DFT results

## NbFeCoSi (F4̄3m)
rSCAN results
density of states within about 0.2 eV of the Fermi level: 0.217 states/eV per atom
mean Fermi velocity: 2.831 10⁵ m/s
spin polarisation near the Fermi level: 95.82 %
largest spin moment on one atom: 1.210 μB

## cubic SrNbO₃, in the unit cell of BaNbO₃
SevenNet-l3i5 (machine-learned potential) results
shear modulus (Hill average): 63.09 GPa
Young's modulus (Hill average): 165.6 GPa
elastic constant C11: 279.8 GPa
elastic constant C12: 80.55 GPa
elastic constant C44: 46.07 GPa
Poisson's ratio (Hill average): 0.312

## SnGe3 (P3m1)
LDA results
remark: without LO-TO splitting
highest zone-center phonon: 274 cm⁻¹

## Ba₂Zn₃As₂O₂ (I4/mmm), +3% equibiaxial strain in (100), other strain components zero
PBEsol results
computed band gap: 0.00 eV

## LiScF₄ (R3̄m), under an applied pressure of 6 GPa
PBE results
lattice constant a: 3.658 Å
lattice constant c: 16.44 Å
density: 3.345 g/cm³
mean distance to the nearest neighbour: 2.079 Å
shortest distance from Li to its first shell of neighbours: 2.202 Å
longest distance from Li to its first shell of neighbours: 2.247 Å

## K3NaCu4Mo4N8 (I-4m2)
PBE results
lattice constant a: 7.299 Å
lattice constant c: 12.40 Å
density: 4.475 g/cm³
mean distance to the nearest neighbour: 2.155 Å
shortest distance from N to its first shell of neighbours: 1.957 Å

## SnBi2Sb2Te7 (P-3m1)
r²SCAN results
computed smallest direct gap: 0.226 eV

## Sc₂InN₃ (P3̄m1), (101̄0)-plane biaxial strain: +2%
PBEsol results
volume: 12.0 Å³ per atom

## 4H-Ge, (101̄0)-plane biaxial strain: +1.5%
Tersoff (force field) results
lowest optical phonon at the zone centre (negative if imaginary): 74.87 cm⁻¹

## ordered AlAs₀.₆₂₅Sb₀.₃₇₅ (Cm)
PBE+SOC results
computed band gap: 0.53 eV

## ordered Hf₀.₇₅Ti₀.₂₅Se₂, nanosheet, +0.5% in-plane uniaxial strain perpendicular to the shortest lattice vector
PBE results
remark: doubtful: the gap is so narrow that the bands may be inverted
electron effective mass: 0.43 electron masses

## CsY2CuS4 (Cmcm)
PBEsol results
remark: doubtful
static dielectric constant: 14.7

## La2NiTi3O10 (I-4m2), +3% biaxial strain in the (110) plane
SevenNet-0 (machine-learned potential) results
energy relative to the unstrained cell: 14.17 meV/atom
mean in-plane stress, positive in tension: 5.921 GPa

## NaTiNBr (R3m), (112̄0)-plane biaxial strain: -1%
PBEsol results
lattice constant a: 3.284 Å
lattice constant c: 19.84 Å
density: 4.397 g/cm³
mean distance to the nearest neighbour: 2.335 Å
shortest distance from Na to its first shell of neighbours: 2.539 Å
longest distance from Na to its first shell of neighbours: 2.558 Å

## Hf4N3 (I4/mmm), +0.75% uniaxial strain along [001]
PBEsol results
density of states within about 0.2 eV of the Fermi level: 0.421 states/eV per atom
energy relative to the unstrained cell: 0.714 meV/atom
uniaxial stress, positive in tension: 2.691 GPa

## RhCu (R3̄m)
PBE results
volume: 13.2 Å³ per atom

## YInGa2Al2Sb6 (Cm)
PBE results
remark: doubtful: it includes the strain energy of another functional's geometry
formation energy: -0.16 eV per atom

## Pb₂ZrTiO₆ (Amm2), -2% [010] uniaxial strain
PBE results
electron effective mass: 0.34 electron masses

## Ba₂NbZrO₆ (P4/mmm)
SCAN results
density of states at the Fermi level: 0.228 states/eV per atom

## Au8S (F-43m)
PET-OMAD-S (machine-learned potential) results
volume: 18.9 Å³ per atom

## SnSiO4 (C2221), +2.4% uniaxial strain along [100], other dimensions held
PBE results
energy relative to the unstrained cell: 0.350 meV/atom
uniaxial stress, positive in tension: 0.553 GPa

## ordered Mg₀.₂₅Zn₀.₇₅S (P3m1)
PET-OMat-S (machine-learned potential) results
remark: without LO-TO splitting
highest zone-center phonon: 380 cm⁻¹

## InGa₂P₂Sb (Imm2)
PBEsol results
formation energy: -0.20 eV per atom

## Mn₃Ni₆InGa₂ (P3̄m1), (0001)-plane biaxial strain: +1.2%
PBE results
magnetic moment: 1.03 μB per atom